Computed values

| Crystal | Space group | Case | Functional | Remark | Pair binding energy (positive when binding is favorable) [eV] |
|---|---|---|---|---|---|
| molybdenum (Mo) | Im-3m | substitutional Al-Cl pair (both on Mo sites), 108-site supercell, 3.23 Å apart, on lattice sites 3.15 Å apart, sharing 2 host neighbours | r²SCAN | this method missed its lab check on indium's pairs in Cu and Ag; may not be converged with the k-mesh | -0.095 |